TASK gives AlAsO4 (space group P3221) a calculated energy gap of 6.5 eV.
HSE06 gives MnSiP5 (space group C2/m) a calculated energy gap of 1.1 eV.
HSE06 predicts that Be2ZnN2 (space group R-3m) has a calculated energy gap of 1.7 eV.
DD-RSH-CAM with spin-orbit coupling gives Sn2TiHfO6 (space group R3) a calculated energy gap of 3.4 eV.
HSE06 gives GaPtNb (space group F-43m) a calculated energy gap of 1.1 eV.
HSE06 gives Be2Ge5N8 (space group P21/m) a calculated energy gap of 3.9 eV.
r2SCANh gives PtBa (space group Fm-3m) a calculated energy gap of 0.8 eV.
HSE06 gives Mo5TaHgY9O32 (space group P2) a calculated energy gap of 2.6 eV.
HSE06 gives SbNOF6 (space group P21) a calculated energy gap of 5.1 eV.
HSE06 predicts that β-Ca2SiO4 has a calculated energy gap of 6.7 eV.
HSE06 gives Th4TiGe4MoN14 (space group Cm) a calculated energy gap of 3.3 eV.
r²SCAN gives Mg7Dy (space group I4/mmm) (remark: 4f levels left out) a calculated energy gap of 0.0 eV.
HSE06 gives Dy2Sn2O7 (space group Fd-3m) (remark: 4f levels left out) a calculated energy gap of 4.5 eV.
HSE06 gives Hf2Ca3O7 (space group Cmc21) a calculated energy gap of 6.2 eV.
HSE06 predicts that trigonal Bi2Ge2Te5 has a calculated energy gap of 1.0 eV.
DD-r2SCANH with spin-orbit coupling predicts that CuSi2BP4 (space group I-42m) has a calculated energy gap of 1.4 eV.
HSE06 gives Mo2Cs3N5 (space group R-3c) a calculated energy gap of 2.1 eV.
HSE06 predicts that SnPt2CaO6 (space group P2/m) has a calculated energy gap of 1.1 eV.
r²SCAN gives Zn3PrP3 (space group P63/mmc) (remark: 4f levels left out) a calculated energy gap of 0.1 eV.
r2SCAN+rVV10 predicts that MgGa2GeSb4 (space group I-42m) has a calculated energy gap of 0.5 eV.
r²SCAN predicts that GeTeO5 (space group C2/c) has a calculated energy gap of 2.6 eV.
G0W0 with spin-orbit coupling predicts that PbSr3SeS3 (space group P4/nmm) has a calculated energy gap of 1.3 eV.
HSE06 gives SrCs2SiS4 (space group I-42m) a calculated energy gap of 3.9 eV.
r²SCAN gives TaMoAs2 (space group P-6m2) a calculated energy gap of 0.0 eV.
HSE06 predicts that VCuF4 (space group P21/c) has a calculated energy gap of 0.2 eV.
HSE06 predicts that AlAgSi2As4 (space group I-42m) has a calculated energy gap of 0.6 eV.
DD-RSH-CAM with spin-orbit coupling predicts that BiAsO3 (space group P-1) has a calculated energy gap of 3.7 eV.
HSE06 gives CaSi3F (space group P-3m1) a calculated energy gap of 1.5 eV.
HSE06 predicts that Be2AcSmO5 (space group P21/c) (remark: 4f levels left out) has a calculated energy gap of 5.9 eV.
DD-r2SCANH with spin-orbit coupling gives K3SbSeS3 (space group R3c) a calculated energy gap of 4.1 eV.
HSE06 predicts that AlRb5O4 (space group Pca21) has a calculated energy gap of 2.9 eV.
HSE06 gives (SF3)(BF4) (space group P63mc) a calculated energy gap of 7.9 eV.